Within r2SCAN+SOC, positive charge carriers (holes) in cubic Rb2TeBr6 is found to have a S (900 K, doping 1e+18 cm⁻³) of 753 μV K⁻¹, a S (900 K, doping 1e+19 cm⁻³) of 555 μV K⁻¹, a S (900 K, doping 1e+20 cm⁻³) of 355 μV K⁻¹ and a S (900 K, doping 1e+21 cm⁻³) of 150 μV K⁻¹.

Cd2TeSe [P-4m2] was studied in r2SCAN+rVV10, where its ΔH_f equals -0.61 eV/atom.